Computed values

platinum digermanide in Pnnm; DFT-r2SCAN; N(E) within ~0.4 eV of E_F 0.352 states/eV per atom
Hf₂Ni₂Si₃ in P2₁/m; vdW-DF2; N(E) within ~0.4 eV of E_F 0.415 states/eV per atom
Ca2Ir3PtSi4 in C222; HSE12s; N(E) within ~0.4 eV of E_F 0.366 states/eV per atom
ordered Ga₀.₄Al₀.₆ in R3̄m, neutral native Al interstitial, 65-site supercell; BLYP; N(E) within ~0.4 eV of E_F 0.367 states/eV per atom
La₃Cu₄P₄O₂ in I4/mmm; DFT-PBEsol; N(E) within ~0.4 eV of E_F 0.271 states/eV per atom
TaRuRh₂ in Cmcm; DFT-r2SCAN; N(E) within ~0.4 eV of E_F 0.760 states/eV per atom; excess enthalpy over a mechanical mixture of P63/mmc TaRh₃ and P63/mmc TaRu₃ -11.79 meV/atom
TiPtNi₃Al₅ in P1, neutral Ni vacancy (next to 8 Al and 4 Ni), 30-site supercell; DFT-PBEsol; N(E) within ~0.4 eV of E_F 0.497 states/eV per atom
La2Pd3NiGa2 in P3m1; vdW-DF2; N(E) within ~0.4 eV of E_F 0.614 states/eV per atom
TaNb4W5 in P4/mmm, neutral W vacancy (site 2 of 3), 40-atom cell; DFT-PBEsol; N(E) within ~0.4 eV of E_F 0.747 states/eV per atom
Mo₂Ga₂C in P6₃/mmc, Ti dopant on a Mo site, 1 of 16 replaced; DFT-r2SCAN; N(E) within ~0.4 eV of E_F 0.422 states/eV per atom
Hf₂TiTaN in P4/mmm, neutral Ta-on-Ti antisite defect, 30-site supercell; DFT-r2SCAN; N(E) within ~0.4 eV of E_F 0.631 states/eV per atom
Ti3NbAl2N2 in P3m1; DFT-HSE06; N(E) within ~0.4 eV of E_F 0.341 states/eV per atom
ordered Ca₄As₂.₅P₀.₅ in I4̄; DFT (LDA); N(E) within ~0.4 eV of E_F 0.666 states/eV per atom
Ti4CP2N in P-3m1; DFT-r2SCAN; N(E) within ~0.4 eV of E_F 0.407 states/eV per atom
Cu₇Si in Fm3̄m, Ge dopant on a Si site, 1 of 4 replaced; r2SCAN+SOC; N(E) within ~0.4 eV of E_F 0.265 states/eV per atom
Hf3ZrCN2 in R3m, O substituting for N (next to 6 Hf), 1 in 8; DFT-r2SCAN; N(E) within ~0.4 eV of E_F 0.442 states/eV per atom